DFT results

- RuO₂F₂ (P4₁2₁2): DFT (r2SCAN) hyperbolic spectral bandwidth Δ(ħω) 0.00 eV, absorptive part ε_2 of the interband dielectric function averaged from 800 to 2500 nm 26
- La2PtCu3 (Pmm2): DFT (r2SCAN) hyperbolic spectral bandwidth Δ(ħω) 0.00 eV, absorptive part ε_2 of the interband dielectric function averaged from 800 to 2500 nm 38
- MnFe₈ (I4/mmm): DFT (r2SCAN) hyperbolic spectral bandwidth Δ(ħω) 0.00 eV, absorptive part ε_2 of the interband dielectric function averaged from 800 to 2500 nm 45
- Ba₃Ni₃Ga₈ (Immm): DFT (r2SCAN) hyperbolic spectral bandwidth Δ(ħω) 0.00 eV, absorptive part ε_2 of the interband dielectric function averaged from 800 to 2500 nm 30
- Ca3Pd3Pt (Cmcm): DFT (r2SCAN) hyperbolic spectral bandwidth Δ(ħω) 0.00 eV, absorptive part ε_2 of the interband dielectric function averaged from 800 to 2500 nm 25
- Ca2AgAl (P4/mmm): DFT (r2SCAN) hyperbolic spectral bandwidth Δ(ħω) 0.00 eV, absorptive part ε_2 of the interband dielectric function averaged from 800 to 2500 nm 25
- Ba6ON2F3 (C2/m): DFT (r2SCAN) hyperbolic spectral bandwidth Δ(ħω) 0.00 eV, absorptive part ε_2 of the interband dielectric function averaged from 800 to 2500 nm 0.09
- CaAg₃In₃ (Pmmn): DFT (r2SCAN) hyperbolic spectral bandwidth Δ(ħω) 0.00 eV, absorptive part ε_2 of the interband dielectric function averaged from 800 to 2500 nm 56
- Ba₂Mg₇ (R-3m): DFT (r2SCAN) hyperbolic spectral bandwidth Δ(ħω) 0.00 eV, absorptive part ε_2 of the interband dielectric function averaged from 800 to 2500 nm 39
- Pd₅SnP (P4/mmm): DFT (r2SCAN) hyperbolic spectral bandwidth Δ(ħω) 0.00 eV, absorptive part ε_2 of the interband dielectric function averaged from 800 to 2500 nm 31
- HfFeAl (Imma): DFT (r2SCAN) hyperbolic spectral bandwidth Δ(ħω) 0.00 eV, absorptive part ε_2 of the interband dielectric function averaged from 800 to 2500 nm 35
- La3Au2N (Cmcm): DFT (r2SCAN) hyperbolic spectral bandwidth Δ(ħω) 0.00 eV, absorptive part ε_2 of the interband dielectric function averaged from 800 to 2500 nm 32
- FeCo₄Ni₄ (I4/mmm): DFT (r2SCAN) hyperbolic spectral bandwidth Δ(ħω) 0.00 eV, absorptive part ε_2 of the interband dielectric function averaged from 800 to 2500 nm 36
- Sc₄Rh₃Ga (P4/mmm): DFT (r2SCAN) hyperbolic spectral bandwidth Δ(ħω) 0.00 eV, absorptive part ε_2 of the interband dielectric function averaged from 800 to 2500 nm 40
- BaAu6Sb2 (P4/mmm): DFT (r2SCAN) hyperbolic spectral bandwidth Δ(ħω) 0.00 eV, absorptive part ε_2 of the interband dielectric function averaged from 800 to 2500 nm 28
- La₂NiZn₃Ga₄ (P-4m2): DFT (r2SCAN) hyperbolic spectral bandwidth Δ(ħω) 0.00 eV, absorptive part ε_2 of the interband dielectric function averaged from 800 to 2500 nm 33
- Au₃Zn₄Ga (P4/mmm): DFT (r2SCAN) hyperbolic spectral bandwidth Δ(ħω) 0.00 eV, absorptive part ε_2 of the interband dielectric function averaged from 800 to 2500 nm 56
- Ca₃Pd₂Al₉ (Immm): DFT (r2SCAN) hyperbolic spectral bandwidth Δ(ħω) 0.00 eV, absorptive part ε_2 of the interband dielectric function averaged from 800 to 2500 nm 37
- SmCuSn (P6₃/mmc): DFT (r2SCAN) hyperbolic spectral bandwidth Δ(ħω) 0.12 eV, absorptive part ε_2 of the interband dielectric function averaged from 800 to 2500 nm 28
- Ca₃ScSn₁₂ (P4/mmm): DFT (r2SCAN) hyperbolic spectral bandwidth Δ(ħω) 0.00 eV, absorptive part ε_2 of the interband dielectric function averaged from 800 to 2500 nm 82
- La4Y3ScS8 (R-3m): DFT (r2SCAN) hyperbolic spectral bandwidth Δ(ħω) 0.00 eV, absorptive part ε_2 of the interband dielectric function averaged from 800 to 2500 nm 8.1
- AgIn (C2/m): DFT (r2SCAN) hyperbolic spectral bandwidth Δ(ħω) 0.00 eV, absorptive part ε_2 of the interband dielectric function averaged from 800 to 2500 nm 38
- Fe₂Zn (Cmcm): DFT (r2SCAN) hyperbolic spectral bandwidth Δ(ħω) 0.00 eV, absorptive part ε_2 of the interband dielectric function averaged from 800 to 2500 nm 25
- Cu₃SiSe₄ (I-42m): DFT (r2SCAN) hyperbolic spectral bandwidth Δ(ħω) 0.00 eV, absorptive part ε_2 of the interband dielectric function averaged from 800 to 2500 nm 5.3
- Ca₂NiCu (Amm2): DFT (r2SCAN) hyperbolic spectral bandwidth Δ(ħω) 0.00 eV, absorptive part ε_2 of the interband dielectric function averaged from 800 to 2500 nm 28
- CaCu₂As₂ (I4/mmm): DFT (r2SCAN) hyperbolic spectral bandwidth Δ(ħω) 0.00 eV, absorptive part ε_2 of the interband dielectric function averaged from 800 to 2500 nm 20
- ZnGa₅Al₂ (P-1): DFT (r2SCAN) hyperbolic spectral bandwidth Δ(ħω) 0.00 eV, absorptive part ε_2 of the interband dielectric function averaged from 800 to 2500 nm 99
- CaLaPt₂Ga₂ (P-3m1): DFT (r2SCAN) hyperbolic spectral bandwidth Δ(ħω) 0.00 eV, absorptive part ε_2 of the interband dielectric function averaged from 800 to 2500 nm 32
- CsGa2Bi2 (I4/mmm): r2SCAN+rVV10 hyperbolic spectral bandwidth Δ(ħω) 0.70 eV, absorptive part ε_2 of the interband dielectric function averaged from 800 to 2500 nm 2.5
- Hf₄AuPN₂ (P-6m2): DFT (r2SCAN) hyperbolic spectral bandwidth Δ(ħω) 0.00 eV, absorptive part ε_2 of the interband dielectric function averaged from 800 to 2500 nm 36
- Ca₂ScRh₇P₃ (I-4m2): DFT (r2SCAN) hyperbolic spectral bandwidth Δ(ħω) 0.00 eV, absorptive part ε_2 of the interband dielectric function averaged from 800 to 2500 nm 43
- SrNi₅P₂ (Immm): DFT (r2SCAN) hyperbolic spectral bandwidth Δ(ħω) 0.00 eV, absorptive part ε_2 of the interband dielectric function averaged from 800 to 2500 nm 33